DFT results

Within DFT-HSE06, the Zn_Si defect in 4H-silicon carbide (4H polytype, charge -1, spin 1/2, on the hexagonal site of Si, about Cs symmetry, nucleus: Si with 4 C at 1.86 to 1.90 Å, 1.86 Å from the atom with the most spin, mean of 2 alike) (remark: the isotropic part lacks core polarization) is found to have a Si-29 contact hyperfine constant of 26.5 MHz and an anisotropic HF interaction constant b for ²⁹Si (defined by A∥ = a + 2b) of -0.71 MHz.
A nearest-neighbor B_Si–Fe_i pair in silicon (charge 0, spin 3/2, about C3v symmetry, nucleus: Si with 1 B at 2.13 Å, 3 Si at 2.37 to 2.47 Å and 1 Fe at 2.56 Å, 2.56 Å from the atom with the most spin, mean of 3 alike) was studied in DFT-HSE06 (remark: the isotropic part lacks core polarization), where its Si-29 contact hyperfine constant equals -3.30 MHz and its anisotropic HF interaction constant b for ²⁹Si (defined by A∥ = a + 2b) equals -1.17 MHz.